DFT results

1. unsupported (111) nanosheet comprising 6 cationic layers of orthorhombic Pca21-ZrO2, polar axis c, 1×2 cell, with 2 × (OH⁻ added on the positive face and H⁺ added on the negative face), doped with 2 Y for Zr and 1 O vacancy per 92 Å² cell, dopants in the outermost cation layer at the polarization's positive face: r2SCAN+rVV10 (remark: not checked against measurements; sensitive to the arrangement of H) change in E_vac(positive polar face) − E_vac(negative polar face) due to doping 0.02 eV